Computed values

When a defect pair of La at the Al position and Zr at the Al position (LaAl–ZrAl) in α-Al₂O₃ (q = +1) is calculated with r2SCAN (remark: such values missed their lab check, which had only other elements), the initial-state Al 2p binding-energy shift from the perfect crystal (mean over 2 atoms 3.1 Å from the defect's centre) is 0.41 eV.